Calculated properties

trigonal Mo$_{2}$W$_{2}$Ta$_{3}$P$_{7}$ (space group P3m1), neutral B interstitial ($\mathrm{B_{i}}$), 42-atom simulation cell, with respect to the elemental phases by DFT-LDA (remark: doubtful: it includes the strain energy of another functional's geometry) => E$_{f}$ 1.59 eV
Be2La2O5 (space group C2/c), neutral H interstitial, 36-atom cell, from the pure elements by SevenNet-0 (machine-learned potential) => E$_{f}$ 0.70 eV
tetragonal MoZr$_{2}$Si$_{2}$ (space group P4/mbm), neutral Si vacancy ($\mathrm{V_{Si}}$), 30-atom simulation cell, with respect to the elemental phases by SevenNet-0 (machine-learned potential) => E$_{f}$ 2.84 eV
triclinic Ag$_{3}$MgBa$_{3}$ (space group P-1), neutral Ba vacancy ($\mathrm{V_{Ba}}$) (7-fold site), 28-atom simulation cell, with respect to the elemental phases by HSE06 hybrid DFT (remark: doubtful: it includes the strain energy of another functional's geometry) => E$_{f}$ 1.56 eV
La2PdCuGe2 (space group P-6m2), neutral Cu vacancy, 24-atom cell, from the pure elements by DFT (PBEsol) => E$_{f}$ 1.08 eV
orthorhombic HfSe$_{5}$ (space group Cmcm), neutral Se vacancy ($\mathrm{V_{Se}}$) (6-fold site), 36-atom supercell, Hf-rich conditions by HSE06+D3(BJ) (remark: doubtful: it includes the strain energy of another functional's geometry) => E$_{f}$ 0.59 eV
monoclinic CuRh$_{3}$ (space group C2/m), neutral Rh vacancy ($\mathrm{V_{Rh}}$) (site 2 of 3), 32-atom supercell, Cu-rich conditions by optPBE-vdW (remark: doubtful: it includes the strain energy of another functional's geometry) => E$_{f}$ 1.18 eV
TiSiO4 (space group P-421m), neutral O interstitial, 48-atom cell, from the pure elements by r2SCAN+rVV10 => E$_{f}$ 2.20 eV
trigonal GaIn$_{2}$Se$_{2}$S (space group P3m1), neutral S antisite on the Ga site ($\mathrm{S_{Ga}}$) (site 1 of 2), 36-atom simulation cell, with respect to the elemental phases by r2SCAN+D3(BJ) => E$_{f}$ 2.45 eV
trigonal Ga$_{6}$Se$_{5}$S (space group P3m1), neutral Se interstitial ($\mathrm{Se_{i}}$), 36-atom simulation cell, with respect to the elemental phases by r2SCAN+D3(BJ) => E$_{f}$ 1.88 eV
In2Al2P3As (space group Cmm2), neutral As vacancy, 32-atom cell, from the pure elements by revTPSS (remark: doubtful: it includes the strain energy of another functional's geometry) => E$_{f}$ 3.13 eV
monoclinic Li$_{3}$HTeO$_{4}$ (space group P2$_{1}$/m), neutral Li antisite on the Te site ($\mathrm{Li_{Te}}$), 36-atom simulation cell, with respect to the elemental phases by mBEEF (remark: doubtful: it includes the strain energy of another functional's geometry) => E$_{f}$ 4.87 eV